When HgZnSeS [R3m] is calculated with Boltzmann equation in r2SCAN+rVV10, the off-diagonal share of the phonon thermal conductivity at room temperature (r2SCAN including dispersion interactions) is 5.10 %, the max/min LTC anisotropy at room temperature (DFT-r2SCAN + BTE) is 2.33, the lattice thermal conductivity along the least conductive direction at room temperature (BTE, r2SCAN) is 0.87 W/mK, the r2SCAN+vdW average phonon linewidth-to-frequency ratio at room temperature is 5.3 % and the average lattice thermal conductivity at room temperature from the Boltzmann transport equation with r2SCAN is 1.63 W/mK.

We ran r2SCAN+U on Ni3O4 [Cmmm] and found that its atomic volume is 9.9 Å³ per atom.

We ran HSE06 on GaSbO4 [Cmmm] and found that its calculated bandgap is 3.05 eV.

We ran HSEsol on Na2CuAs [Cmcm] (remark: without LO-TO splitting) and found that its highest optical phonon frequency at Γ is 300 1/cm.

When KNb6Se8 [P-6] is calculated with r2SCAN, the atomic volume is 20.9 Å³ per atom.

We ran the Bethe-Salpeter equation for an X-ray absorption spectrum (on r2SCAN's bands) on KSeO2F [P21/m] and found that its Bethe–Salpeter O 1s photoabsorption cross section at the lowest-energy peak is 1.72 Mb.

We ran r2SCAN on L12 Cu3Ag [Pm-3m] and found that its r2SCAN electron-phonon resistivity at room temperature in the lowest-resistivity direction, including any SOC correction is 2.52 μΩ-cm.

We ran HSE06 on Na2Se2O7 [P-1] and found that its calculated bandgap is 5.17 eV.

When CuGa5Se8 (0 0 1) [P-42m] is calculated with r2SCAN (remark: may be polar), the surface energy per unit area is 0.40 J/m2.

We ran r2SCAN+U on MgFeGe2O6 [C2/c] and found that its site magnetic moment (max.) is 3.41 Bohr magnetons and its energy change from FM to the most stable non-FM ordering is -1 meV per magnetic atom.

We ran r2SCAN+U, with HSE06's ε∞ on CrSnSbO6 [P42nm] and found that its total (electronic + ionic) dielectric constant is 10.5.

We ran HSE06+D3 on Dy2GeI2 [R-3m] and found that its enthalpy of formation is -1.42 eV atom⁻¹.

When ordered Mg0.5Zn0.5O [Pna21] (temperature: 900, bands: hse06, carriers: electrons, doping: 19) is calculated with r2SCAN's bands fitted to HSE06's (with spin-orbit coupling), the band gap used in the calculation (HSE06 with spin-orbit coupling) is 3.87 eV.

We ran AMSET without the carriers' screening of phonons (r2SCAN's bands fitted to HSE06's, with spin-orbit coupling) on Cd2Sn2SbP3 [C2] and found that its p-type carrier mobility at 600 K computed with AMSET is 78 cm²/(V s), its maximum p-type power factor at 600 K from AMSET is 31.0 μW/(cm K²), its p-type Seebeck coefficient S (10¹⁹ cm⁻³, 600 K, AMSET) is 372 μV/K, its figure of merit zT at 600 K and optimal hole doping, using an assumed value of κ_l is 0.93, its second-best-axis μ_p at 600 K computed with AMSET is 72 cm²/(V s) and its inverse hole lifetime due to polar phonons in the impurity-free crystal at 600 K is 38.7 per ps.

When Ca3SnSe4 [P4/mmm] is calculated with HSE06, the calculated bandgap is 0.65 eV.

When orthorhombic SiAs2 is calculated with r2SCAN+rVV10, the volumetric mass density is 4.23 g/cc, the ΔE vs. competing phases is -29 meV atom⁻¹ and the E_coh is 3.75 eV atom⁻¹. As measured, SiAs2 (Pbam) has a density of 4.3 g/cm³.

We ran r2SCAN+rVV10 on In3SbS6 [P21/m] and found that its volumetric mass density is 4.75 g/cc, its ΔE vs. competing phases is 32 meV atom⁻¹ and its E_coh is 3.53 eV atom⁻¹.

We ran r2SCAN on Pt5Ge [C2/m] and found that its volumetric mass density is 18.93 g/cc, its ΔE vs. competing phases is 16 meV atom⁻¹, its E_coh is 5.58 eV atom⁻¹ and its electronic density of states at the Fermi level N(E_F) is 0.67 per eV per atom.

When Cu2Al2Te3Se [C2] is calculated with HSE06, the atomic volume is 26.1 Å³ per atom.

When Rh3CuAl2 (1 0 3) [P4/mmm] is calculated with r2SCAN, the surface energy per unit area is 2.19 J/m2.

When pyroxene-type BiGaO3 is calculated with G0W0 from r2SCAN, the electron energy at the onset of rapid impact ionization from G0W0 is 8.61 eV, the calculated G0W0 quasiparticle gap used in the ionisation rate calculation is 3.51 eV, the onset energy of fast impact ionization for holes (G0W0) is 6.9 eV and the electron lifetime τ(E_c + 15 eV) from G_0W_0 is 1.31 fs.

When TmMn2O5 [Pbam] is calculated with r2SCAN, the volumetric mass density is 7.05 g/cc and the ΔE vs. competing phases is -44 meV atom⁻¹. In the lab, TmMn2O5 (Pbam) shows a density of 6.9 g/cm³ (X-ray).

We ran r2SCANh on MgZnS2 [P-4m2] and found that its calculated bandgap is 3.87 eV.

We ran r2SCAN+U on K2CeMnO4 [P2/m] and found that its atomic volume is 15.5 Å³ per atom.